{"compound": "the reaction Si2H6* → 2 SiH3* on Mo(321) precovered with 6.3 Br per nm²", "system": "1.11 nm² cell", "method": "harmonic transition-state theory on rev-vdW-DF2", "remark": "this method missed its lab check on clean surfaces' barriers; the layer rearranges into a higher form than its reference, and a lower one may exist; the barrier may be far too high, as the path may not begin at the reactant's lowest pose; only an estimate, as no saddle converged", "log10 of the reverse rate constant in s⁻¹ at 300 °C, per site at unit coverages": -12.5}
{"compound": "fluorine-assisted activation HI* + F* → HF* + I* on Rh(111) precovered with 11.9 F per nm²", "system": "1.01 nm² of surface per periodic cell", "method": "harmonic transition-state theory on r2SCAN+rVV10//rev-vdW-DF2", "remark": "the same calculation in rev-vdW-DF2 missed its lab check on clean surfaces' barriers; an adsorbed state may be short-lived; the path may rise further; only an estimate, as no saddle converged; the slab's lower magnetic state isn't used", "log10 of the reverse rate constant in s⁻¹ at 300 °C, per site at unit coverages": -7.8}